[DFT (r2SCAN)] monoclinic Ba₄InIr₃O₁₂ (C2/m, no. 12): density of states at the Fermi energy = 0.29 per eV per atom
[DFT (r2SCAN)] orthorhombic Hf₂NbCo₂ (Immm, no. 71): density of states at the Fermi energy = 0.82 per eV per atom
[DFT (r2SCAN)] rhombohedral Sc₄Rh₃Pd (R-3m, no. 166): density of states at the Fermi energy = 0.56 per eV per atom
[DFT (r2SCAN)] tetragonal Y₂PdGa₁₂ (P4/nbm, no. 125): density of states at the Fermi energy = 0.24 per eV per atom